Calculations on TlHgCsCl6 (P312, no. 149) (+1% uniaxial strain along [11-20]) with MVS yield a me* of 1.12 m0. With rSCAN, we obtain for PbBa4O5 (I4/m, no. 87) (remark: doubtful) a me* of 0.60 m0. Calculations on C8H8BrNO2 (P21) (+4.5% shear strain between [100] and [010]) with r²SCAN+D3(BJ) (remark: doubtful) yield a me* of 5.48 m0. With DFT-PBEsol, we obtain for Cs3Na6SbAs2O12 (I222) (+4.5% shear strain between [010] and [001]) a me* of 0.49 m0. With AM05, we obtain for BiCu2SbS2F4 (Amm2, no. 38) a me* of 0.48 m0. With DFT-HSE06, we obtain for CuFeBr2I2 (P1) (+1% biaxial strain in the (010) plane) (remark: doubtful) a me* of 7.55 m0. With DFT-r2SCAN, we obtain for CdAg2SiS2Se2 (C2, no. 5) (-1.6% uniaxial strain along [010]) a me* of 0.17 m0. Calculations on Sn2CdMgCs4 (Cm, no. 8) with DFT-r2SCAN yield a me* of 0.49 m0.